Computed values

With r2SCAN+D3(BJ), we obtain for a nanosheet of ordered Hf0.5Zr0.5S1.25Te0.75 in #6 (1-layer slab) an energy of formation of -1.47 eV/atom.